| Compound | Case | Theory | Remark | Most positive thermodynamically stable charge state [e] | Minimum stable charge state [e] |
|---|---|---|---|---|---|
| c-elemental silicon | magnesium in an interstitial position | HSE | a lower state may be missing; a further charge may be stable; this method missed its lab check | 2 | 0.00 |